Relaxed structures from a DFT study of the reaction BH3 → BH2* + H* (dissociative adsorption) on bare Co(0001)

They can include metastable forms and reference structures, such as a clean host or a free molecule. Learned potentials proposed many of the starting structures, and made any amorphous part.

A slab (BCo64H3, net moment 114.4 μB), relaxed in r2SCAN+rVV10 with the first 32 atoms held:
68
Lattice="9.8533 0 0 -4.9267 8.5332 0 0 0 22.5" pbc="T T F"
Co 0 1.422 6
Co 2.463 1.422 6
Co 4.927 1.422 6
Co 7.39 1.422 6
Co -1.232 3.555 6
Co 1.232 3.555 6
Co 3.695 3.555 6
Co 6.158 3.555 6
Co -2.463 5.689 6
Co 0 5.689 6
Co 2.463 5.689 6
Co 4.927 5.689 6
Co -3.695 7.822 6
Co -1.232 7.822 6
Co 1.232 7.822 6
Co 3.695 7.822 6
Co 1.232 0.711 8.001
Co 3.695 0.711 8.001
Co 6.158 0.711 8.001
Co 8.622 0.711 8.001
Co 0 2.844 8.001
Co 2.463 2.844 8.001
Co 4.927 2.844 8.001
Co 7.39 2.844 8.001
Co -1.232 4.978 8.001
Co 1.232 4.978 8.001
Co 3.695 4.978 8.001
Co 6.158 4.978 8.001
Co -2.463 7.111 8.001
Co 0 7.111 8.001
Co 2.463 7.111 8.001
Co 4.927 7.111 8.001
Co 0.003 1.421 10.063
Co 2.451 1.422 10.063
Co 4.921 1.425 10.057
Co 7.386 1.425 10.056
Co -1.239 3.556 10.052
Co 1.227 3.558 10.057
Co 3.693 3.556 10.053
Co 6.153 3.56 10.056
Co -2.468 5.7 10.063
Co -0.004 5.691 10.056
Co 2.458 5.691 10.057
Co 4.921 5.7 10.064
Co -3.7 7.825 10.125
Co -1.244 7.821 10.063
Co 1.227 7.829 10.052
Co 3.698 7.821 10.063
Co 3.706 0.722 11.964
Co 6.155 0.713 11.981
Co 8.603 0.722 11.963
Co 4.921 2.848 11.982
Co 7.387 2.847 11.98
Co -0.008 2.861 11.972
Co 2.464 2.862 11.973
Co -1.225 4.969 11.97
Co 1.228 4.98 11.982
Co 3.681 4.969 11.972
Co 6.154 4.963 11.964
Co 0.011 7.11 11.97
Co 2.445 7.11 11.971
Co 1.229 0.766 12.064
Co -2.422 7.087 12.062
Co 4.877 7.086 12.065
B -3.7 7.825 13.505
H 1.228 0.508 13.846
H -2.646 7.217 13.844
H 5.101 7.216 13.846

A slab (BCo64H3, net moment 114.4 μB), relaxed in r2SCAN+rVV10 with the first 32 atoms held:
68
Lattice="9.8533 0 0 -4.9267 8.5332 0 0 0 22.5" pbc="T T F"
Co 0 1.422 6
Co 2.463 1.422 6
Co 4.927 1.422 6
Co 7.39 1.422 6
Co -1.232 3.556 6
Co 1.232 3.556 6
Co 3.695 3.556 6
Co 6.158 3.556 6
Co -2.463 5.689 6
Co 0 5.689 6
Co 2.463 5.689 6
Co 4.927 5.689 6
Co -3.695 7.822 6
Co -1.232 7.822 6
Co 1.232 7.822 6
Co 3.695 7.822 6
Co 1.232 0.711 8.001
Co 3.695 0.711 8.001
Co 6.158 0.711 8.001
Co 8.622 0.711 8.001
Co 0 2.844 8.001
Co 2.463 2.844 8.001
Co 4.927 2.844 8.001
Co 7.39 2.844 8.001
Co -1.232 4.978 8.001
Co 1.232 4.978 8.001
Co 3.695 4.978 8.001
Co 6.158 4.978 8.001
Co -2.463 7.111 8.001
Co 0 7.111 8.001
Co 2.463 7.111 8.001
Co 4.927 7.111 8.001
Co -0.004 1.425 10.056
Co 2.466 1.421 10.063
Co 4.914 1.422 10.064
Co 7.384 1.425 10.056
Co -1.237 3.559 10.056
Co 1.224 3.556 10.052
Co 3.69 3.558 10.056
Co 6.156 3.557 10.053
Co -2.469 5.7 10.064
Co -0.005 5.7 10.063
Co 2.458 5.691 10.056
Co 4.921 5.691 10.057
Co -3.692 7.82 10.063
Co -1.237 7.825 10.124
Co 1.22 7.821 10.063
Co 3.69 7.829 10.052
Co 1.213 0.722 11.963
Co 6.169 0.723 11.965
Co 8.617 0.712 11.98
Co -0.003 2.847 11.98
Co 7.384 2.847 11.982
Co 2.455 2.861 11.971
Co 4.927 2.862 11.973
Co -1.236 4.963 11.964
Co 1.238 4.969 11.971
Co 3.691 4.979 11.982
Co 6.143 4.969 11.973
Co 2.474 7.11 11.97
Co 4.908 7.109 11.972
Co 3.692 0.766 12.064
Co -2.512 7.087 12.065
Co 0.041 7.087 12.061
B -1.235 7.824 13.505
H 3.692 0.506 13.848
H -2.288 7.216 13.845
H -0.181 7.215 13.842

A slab (BCo64H3, net moment 114 μB), relaxed in r2SCAN+rVV10 with the first 32 atoms held:
68
Lattice="9.8533 0 0 -4.9267 8.5332 0 0 0 22.5" pbc="T T F"
Co 0 1.422 6
Co 2.463 1.422 6
Co 4.927 1.422 6
Co 7.39 1.422 6
Co -1.232 3.555 6
Co 1.232 3.555 6
Co 3.695 3.555 6
Co 6.158 3.555 6
Co -2.463 5.689 6
Co 0 5.689 6
Co 2.463 5.689 6
Co 4.927 5.689 6
Co -3.695 7.822 6
Co -1.232 7.822 6
Co 1.232 7.822 6
Co 3.695 7.822 6
Co 1.232 0.711 8.001
Co 3.695 0.711 8.001
Co 6.158 0.711 8.001
Co 8.622 0.711 8.001
Co 0 2.844 8.001
Co 2.463 2.844 8.001
Co 4.927 2.844 8.001
Co 7.39 2.844 8.001
Co -1.232 4.978 8.001
Co 1.232 4.978 8.001
Co 3.695 4.978 8.001
Co 6.158 4.978 8.001
Co -2.463 7.111 8.001
Co 0 7.111 8.001
Co 2.463 7.111 8.001
Co 4.927 7.111 8.001
Co -2.464 5.692 10.048
Co -0.002 1.419 10.052
Co 2.459 1.419 10.059
Co 4.923 1.417 10.064
Co 7.387 1.416 10.063
Co -1.24 3.553 10.054
Co 1.229 3.557 10.056
Co 3.696 3.559 10.063
Co 6.153 3.558 10.057
Co -0.001 5.691 10.054
Co 2.464 5.691 10.068
Co 4.925 5.695 10.06
Co -3.705 7.831 10.105
Co -1.237 7.825 10.061
Co 1.234 7.816 10.067
Co 3.695 7.824 10.068
Co 3.695 0.69 11.989
Co 6.154 0.689 11.982
Co 8.618 0.706 11.976
Co 1.223 0.773 12.049
Co 4.921 2.84 11.98
Co 7.383 2.836 11.978
Co -0.008 2.86 11.97
Co 2.47 2.861 11.97
Co -1.236 4.976 11.967
Co 1.218 4.972 11.982
Co 3.699 4.974 12.013
Co 6.167 4.971 11.967
Co -2.478 7.085 12.046
Co -0.01 7.103 11.976
Co 2.471 7.105 12.018
Co 4.947 7.088 12.098
H 3.683 6.377 13.033
B -3.62 8.067 13.522
H 1.224 0.843 13.676
H -3.548 7.58 14.611

A slab (BCo64H3, net moment 114.3 μB), relaxed in r2SCAN+rVV10 with the first 32 atoms held:
68
Lattice="9.8533 0 0 -4.9267 8.5332 0 0 0 22.5" pbc="T T F"
Co 0 1.422 6
Co 2.463 1.422 6
Co 4.927 1.422 6
Co 7.39 1.422 6
Co -1.232 3.555 6
Co 1.232 3.555 6
Co 3.695 3.555 6
Co 6.158 3.555 6
Co -2.463 5.689 6
Co 0 5.689 6
Co 2.463 5.689 6
Co 4.927 5.689 6
Co -3.695 7.822 6
Co -1.232 7.822 6
Co 1.232 7.822 6
Co 3.695 7.822 6
Co 1.232 0.711 8.001
Co 3.695 0.711 8.001
Co 6.158 0.711 8.001
Co 8.622 0.711 8.001
Co 0 2.844 8.001
Co 2.463 2.844 8.001
Co 4.927 2.844 8.001
Co 7.39 2.844 8.001
Co -1.232 4.978 8.001
Co 1.232 4.978 8.001
Co 3.695 4.978 8.001
Co 6.158 4.978 8.001
Co -2.463 7.111 8.001
Co 0 7.111 8.001
Co 2.463 7.111 8.001
Co 4.927 7.111 8.001
Co 2.458 1.423 10.049
Co -0.005 1.423 10.059
Co 4.929 1.418 10.056
Co 7.392 1.419 10.064
Co -1.232 3.557 10.055
Co 1.232 3.556 10.054
Co 3.694 3.558 10.056
Co 6.157 3.563 10.061
Co -2.476 5.688 10.087
Co -0.006 5.685 10.056
Co 2.463 5.692 10.065
Co 4.934 5.695 10.091
Co -3.701 7.817 10.076
Co -1.234 7.82 10.059
Co 1.233 7.814 10.069
Co 3.694 7.821 10.068
Co 1.243 0.722 11.973
Co 3.691 0.706 11.974
Co 6.15 0.714 11.984
Co 8.631 0.711 12.021
Co -0.004 2.845 11.97
Co 2.462 2.847 11.974
Co 4.922 2.836 11.973
Co 7.399 2.834 11.967
Co -1.215 4.984 11.993
Co 1.232 4.986 11.974
Co 3.682 4.97 11.989
Co -2.472 7.127 12.039
Co -0.006 7.118 11.977
Co 2.472 7.112 12.025
Co 6.154 4.943 12.072
Co 4.944 7.122 12.086
H 3.696 7.835 13.064
B 6.211 6.207 13.534
H 6.164 4.89 13.695
H -3.569 6.695 14.621

A slab (BCo64H3, net moment 114.2 μB), relaxed in r2SCAN+rVV10 with the first 32 atoms held:
68
Lattice="9.8533 0 0 -4.9267 8.5332 0 0 0 22.5" pbc="T T F"
Co 0 1.422 6
Co 2.463 1.422 6
Co 4.927 1.422 6
Co 7.39 1.422 6
Co -1.232 3.555 6
Co 1.232 3.555 6
Co 3.695 3.555 6
Co 6.158 3.555 6
Co -2.463 5.689 6
Co 0 5.689 6
Co 2.463 5.689 6
Co 4.927 5.689 6
Co -3.695 7.822 6
Co -1.232 7.822 6
Co 1.232 7.822 6
Co 3.695 7.822 6
Co 1.232 0.711 8.001
Co 3.695 0.711 8.001
Co 6.158 0.711 8.001
Co 8.622 0.711 8.001
Co 0 2.844 8.001
Co 2.463 2.844 8.001
Co 4.927 2.844 8.001
Co 7.39 2.844 8.001
Co -1.232 4.978 8.001
Co 1.232 4.978 8.001
Co 3.695 4.978 8.001
Co 6.158 4.978 8.001
Co -2.463 7.111 8.001
Co 0 7.111 8.001
Co 2.463 7.111 8.001
Co 4.927 7.111 8.001
Co 6.155 3.56 10.049
Co 0.007 1.426 10.067
Co 2.464 1.424 10.062
Co 4.92 1.421 10.065
Co 7.39 1.425 10.057
Co -1.232 3.559 10.058
Co 1.231 3.562 10.058
Co 3.694 3.555 10.056
Co -2.461 5.703 10.08
Co -0.008 5.698 10.081
Co 2.461 5.69 10.059
Co 4.924 5.689 10.051
Co -3.69 7.822 10.076
Co -1.229 7.814 10.095
Co 1.225 7.822 10.058
Co 3.699 7.827 10.055
Co 1.222 0.709 12.017
Co 3.679 0.732 12.017
Co 6.154 0.722 11.971
Co 8.623 0.716 11.979
Co -0.015 2.846 11.979
Co 4.925 2.843 11.974
Co 2.454 2.857 11.979
Co 7.385 2.85 11.976
Co -1.255 4.975 12.035
Co 1.23 4.958 11.997
Co 3.692 4.978 11.974
Co 6.157 4.98 11.972
Co 2.48 7.112 11.969
Co 4.924 7.101 11.978
Co -2.462 7.096 12.105
Co 0.054 7.119 12.059
H -2.522 8.528 13.031
B -1.001 6.407 13.528
H 0.077 7.142 13.698
H -1.405 6.107 14.612

A slab (BCo64H3, net moment 114.3 μB), relaxed in r2SCAN+rVV10 with the first 32 atoms held:
68
Lattice="9.8533 0 0 -4.9267 8.5332 0 0 0 22.5" pbc="T T F"
Co 0 1.422 6
Co 2.463 1.422 6
Co 4.927 1.422 6
Co 7.39 1.422 6
Co -1.232 3.556 6
Co 1.232 3.556 6
Co 3.695 3.556 6
Co 6.158 3.556 6
Co -2.463 5.689 6
Co 0 5.689 6
Co 2.463 5.689 6
Co 4.927 5.689 6
Co -3.695 7.822 6
Co -1.232 7.822 6
Co 1.232 7.822 6
Co 3.695 7.822 6
Co 1.232 0.711 8.001
Co 3.695 0.711 8.001
Co 6.158 0.711 8.001
Co 8.622 0.711 8.001
Co 0 2.844 8.001
Co 2.463 2.844 8.001
Co 4.927 2.844 8.001
Co 7.39 2.844 8.001
Co -1.232 4.978 8.001
Co 1.232 4.978 8.001
Co 3.695 4.978 8.001
Co 6.158 4.978 8.001
Co -2.463 7.111 8.001
Co 0 7.111 8.001
Co 2.463 7.111 8.001
Co 4.927 7.111 8.001
Co 2.464 5.691 10.047
Co 0.002 1.417 10.055
Co 2.472 1.422 10.082
Co 4.915 1.423 10.083
Co 7.385 1.419 10.056
Co -1.235 3.549 10.06
Co 3.694 3.549 10.067
Co 1.231 3.553 10.062
Co 6.153 3.56 10.073
Co -2.467 5.686 10.064
Co -0.005 5.685 10.054
Co 4.922 5.691 10.055
Co -3.696 7.821 10.064
Co -1.24 7.826 10.07
Co 1.229 7.822 10.055
Co 3.698 7.82 10.065
Co 1.218 0.735 11.992
Co 6.172 0.718 11.992
Co 8.621 0.715 11.975
Co 0.003 2.85 11.98
Co 2.469 2.862 12.044
Co 4.92 2.866 12.048
Co 7.376 2.853 11.981
Co -1.224 4.969 11.983
Co 1.235 4.981 11.971
Co 3.683 4.978 11.969
Co 6.149 4.973 12.014
Co -2.47 7.106 12.015
Co 0.001 7.103 11.968
Co 2.463 7.115 11.97
Co 4.923 7.117 12.01
Co 3.695 0.671 12.068
H 6.155 6.392 13.002
B 3.689 1.939 13.518
H 3.701 0.627 13.697
H 3.676 2.461 14.593
